According to SCAN, Li2Ta2SeTe3 [P3m1] has an electron effective mass of 0.44 electron masses.

According to HSE, TiZrK2O6 [Cm, monoclinic] has an electron effective mass of 1.49 electron masses.